Calculated properties

PBE+D3 gives an isolated sheet of H₂ZnO₂ (isotropic in-plane strain of +0.5%) a min. optical phonon freq. at Γ (imag. as negative) of 215.4 1/cm.
PBE+D3(BJ) predicts that GaScO₃ (gallium scandium oxide) [P3m1] (using the AlScO₃ cell parameters) has a min. optical phonon freq. at Γ (imag. as negative) of 94.69 1/cm, a ⟨ε_∞⟩ of 4.442, a static refractive index n(0) averaged over directions of 2.108 and a double refraction (n_e − n_o) of -0.127.
optB88-vdW gives OsIrSe₄ (osmium iridium selenide) [P2/m] a mean density of states in a window of roughly ±0.2 eV centred on E_F of 1.003 states/eV per atom.
LDA predicts that CuTaO₃ (copper tantalum oxide) [R3̄c] has an effective mass of electrons of 0.55 m0.